C₈H₉F₈N₄NiP [C2/c] by r2SCAN+rVV10 -> C11 75.3 GPa, C12 55.7 GPa, C13 24.0 GPa, C22 64.9 GPa, C23 17.7 GPa, C33 36.9 GPa
Ca2Pd6Zn9 [P6/mmm] by r²SCAN -> ε″ (interband, 3 eV) 6.4, ε″ (interband, 5 eV) 4.8
Cs₆ICl₅ [C2/m] by HSE06 -> calculated minimum direct band gap 5.42 eV, calculated band gap with SOC 5.16 eV, calculated spin-orbit-corrected direct band-gap energy 5.16 eV
ScAlF₆ [Fm-3m] by r²SCAN -> electron band mass 13.00 m₀
TiCuAuIn [F-43m] by r²SCAN -> distance between the nearest copper and indium atoms 2.79 Å, distance between the nearest titanium and gold atoms 2.79 Å
Ni₂ZnSi₂ [P-3m1] by r²SCAN -> free-carrier plasma frequency 5.13 eV, Fermi velocity vF (rms) 7.45 ×10⁵ m/s, λ × ρ0 14.2 ×10⁻¹⁶ Ω m², smallest intraband plasma frequency 5.13 eV, max. plasma freq. 5.14 eV, electrical resistivity times electron mean free path (ρ·λ) for transport along the best axis 13.9 ×10⁻¹⁶ Ω m²
Ni2RhZnC [P4/mmm] by r²SCAN -> zz component of the Ni electric-field-gradient tensor in its principal axis system -3.24 ×10²¹ V/m², nickel electric field gradient (EFG) asymmetry parameter 0.65, absolute value of eQV_zz/h at the nickel nucleus 12.7 MHz, highest NQR transition frequency for Ni 6.78 MHz, zz component of the Rh electric-field-gradient tensor in its principal axis system -1.62 ×10²¹ V/m², rhodium electric field gradient (EFG) asymmetry parameter 0.00
YCu₉In₂ [R-3m] by r²SCAN -> ħω_p (intraband, unscreened) 4.77 eV, smallest principal Drude plasma energy ħω_p 4.50 eV, first (lowest) plasmon energy 12.44 eV, −ε1/ε2 at 633 nm 0.66, solar absorptivity of the opaque material 28 %, visible light transmittance of a 10 nm film 26 %
C₇H₆N₂S₂ [P2₁/c] by r2SCAN+rVV10 shifted to the HSE06 gap -> direct optical absorption onset E_onset at 1 μm⁻¹ 3.68 eV, calculated absorption onset relative to the band gap 0.18 eV, direct optical absorption onset E_onset at 10 μm⁻¹ 3.73 eV, direct-transition absorption coefficient α(589 nm) 0.00 per μm, ideal solar cell efficiency for a 0.5 μm thick absorber with direct absorption only 0.7 %
Cs2MgZn2Se4 [C2/m] by HSE06 -> calculated Eg 3.2 eV
NdMoReO₈ [P2₁/c] by r²SCAN (remark: 4f levels left out) -> band-gap shift per unit pressure 61.0 meV/GPa, calculated band-gap deformation potential dE_g/d ln V -1.52 eV, calculated logarithmic volume derivative of the minimum direct bandgap -1.56 eV, modulus of hydrostatic compression 25.0 GPa
NbPdCu₄ [F-43m] by r²SCAN -> absorption cross section per unit volume of a small sphere in water from 400 to 700 nm 11 μm²/μm³, absorption cross section per unit volume of a small sphere in water from 700 to 1350 nm 4.2 μm²/μm³
FeVSbO₆ [P4₂nm] by r2SCAN+U -> hole effective mass mh* in the (001) plane 5.8 m₀
BaAl(BO3)F2 [P63/m] by r²SCAN -> zz component of the O electric-field-gradient tensor in its principal axis system 6.52 ×10²¹ V/m², oxygen electric field gradient (EFG) asymmetry parameter 0.29, absolute value of eQV_zz/h at the oxygen nucleus 4.04 MHz, highest NQR transition frequency for O 1.19 MHz, zz component of the F electric-field-gradient tensor in its principal axis system 4.64 ×10²¹ V/m², fluorine electric field gradient (EFG) asymmetry parameter 0.00
Mn₅B₃ [I4/mcm] by r²SCAN -> bulk elastic modulus 192 GPa
LiV₄O₁₀ [P1] by r2SCAN+U -> hole mass along the b-axis 7.3 m₀
Ti₆MoNi₅ [Immm] by r²SCAN -> mean Bader atomic volume of titanium 10.2 Å3, mean Bader atomic volume of molybdenum 20.0 Å3, mean Bader atomic volume of nickel 16.8 Å3
MoRuP [P-62m] by r²SCAN -> calculated Eg 0.0 eV; vs lab value: MoRuP (Co2P type, Pnma): band gap = 0 eV (a metal, no gap)
Sc₅MgCo₄ [P4/mmm] by r²SCAN -> distance between the nearest scandium and cobalt atoms 2.66 Å, NN Mg–Mg separation 3.16 Å
CsGdZnTe₂Se [Cmcm] by r2SCAN+rVV10 -> cell volume per atom 33 Å³ per atom
K3PoS2 [P-62m] by r2SCAN+rVV10 -> Js 0.006 T, spin polarization of the density of states at the Fermi level -63 %
C₂₀H₂₃N₃O₇ [P1] by r2SCAN+rVV10 shifted to the HSE06 gap -> refractive index at 589 nm in a direction 11° from the a axis 1.62, principal index of refraction at λ = 589 nm with vibration direction 15° from c 1.88, real part of the refractive index at 589 nm with the electric field 25° off the b axis 1.93
YbFeB₄ [Pbam] by r²SCAN -> volume dependence of the magnetic moment, ∂ln m/∂ln V 3.77, modulus of hydrostatic compression 190 GPa
V2Mo4Al3C3 [C2/c] by r²SCAN -> average Bader charge of V 1.08 e, average Bader charge of Mo 0.34 e, average Bader charge of Al 0.37 e, average Bader charge of C -1.54 e
Mn₂Au₃Al₃ [P6₃/mcm] by r²SCAN -> net spin moment 1.0 μB per atom
CaYCuZn [P4mm] by r²SCAN -> bandwidth of hyperbolic dispersion 0.00 eV, interband ε2 averaged over 800–2500 nm 34
In4SbSe3 [I4/mmm] by r2SCAN+rVV10 -> C11 104 GPa, C12 38.1 GPa, C13 36.4 GPa, C33 120 GPa, C44 21.4 GPa, C66 21.1 GPa
C₁₃H₁₅NO₅ [P-1] by r2SCAN+rVV10 -> mean Bader atomic volume of carbon 9.2 Å3, mean Bader atomic volume of hydrogen 5.5 Å3, mean Bader atomic volume of oxygen 16.0 Å3, mean Bader atomic volume of nitrogen 10.8 Å3
double perovskite Ca₂LaRuO₆ by r2SCAN shifted to the HSE06 gap -> n(0) 2.21, electronic part of the relative permittivity (εel) 4.90, refractive index n (λ = 589 nm) 2.34, Δn(λ → ∞) 0.053, birefringence at 589 nm 0.083, Abbe number 10
Hf2ZrZn [P4mm] by r²SCAN -> hafnium 5d occupation number per atom 3.1, occupied Hf 5d band centre relative to EF -1.64 eV, zirconium 4d occupation number per atom 3.3, occupied Zr 4d band centre relative to EF -1.49 eV, zinc 3d occupation number per atom 9.9, occupied Zn 3d band centre relative to EF -7.35 eV
CuAuIn₂Se₄ [I-42m] by r2SCAN+rVV10 -> ε″ (interband, 3 eV) 6.0, ε″ (interband, 5 eV) 8.1
VNiPt₃ [C2/c] by r²SCAN -> mean Bader atomic volume of vanadium 9.0 Å3, mean Bader atomic volume of nickel 10.6 Å3, mean Bader atomic volume of platinum 16.8 Å3